LDA gives wurtzite InN in P63mc (+1.12% shear strain between [1-100] and [11-20]) an energy relative to the unstrained cell of 0.289 meV/atom and a shear stress of 0.550 GPa.

MACE-MPA-0 (machine-learned potential) predicts that WP2 in Cmc21 (+2.25% shear strain between [001] and [100]) has an energy relative to the unstrained cell of 3.413 meV/atom and a shear stress of 3.312 GPa.

SevenNet-l3i5 (machine-learned potential) gives K6AsBi in P-6m2 (+0.5% biaxial strain in the (10-10) plane) an energy relative to the unstrained cell of 0.117 meV/atom and a mean in-plane stress, positive in tension of 0.087 GPa.

PET-OMAD-S (machine-learned potential) gives δ′-Ti2N in I41/amd (+2.25% biaxial strain in the (110) plane, other dimensions held) an energy relative to the unstrained cell of 14.30 meV/atom and a mean in-plane stress, positive in tension of 7.879 GPa.

SevenNet-0 (machine-learned potential) predicts that Ag2CdZn3Ga2S8 in P1 (+3% uniaxial strain along [010]) has an energy relative to the unstrained cell of 3.509 meV/atom and a uniaxial stress, positive in tension of 1.734 GPa.

SG4 predicts that In4AsPSb2 in I-4 (+1.5% shear strain between [001] and [110]) has an energy relative to the unstrained cell of 0.640 meV/atom and a shear stress of 0.458 GPa.

PET-OMat-S (machine-learned potential) gives TiWNiAl₅ in P2, monoclinic (uniaxially strained by -1.5% along [010]) an energy relative to the unstrained cell of 2.801 meV/atom and a uniaxial stress, positive in tension of -4.219 GPa.

GFN1-xTB (tight binding) predicts that C in R-3m, rhombohedral (+2.4% shear, axes [1-100] and [11-20]) (remark: doubtful: the cell may not be fully relaxed) has an energy relative to the unstrained cell of 6.393 meV/atom and a shear stress of 9.841 GPa.